First-principles data

N2SeZr2 [P6_3/mmc], Ge on the N site (Ge_N), on 1 of 16 sublattice sites
functional: DFT (LDA)
remark: doubtful
M_tot per cell: 0.010 μ_B
maximum spin magnetic moment on a single atom: 0.002 μ_B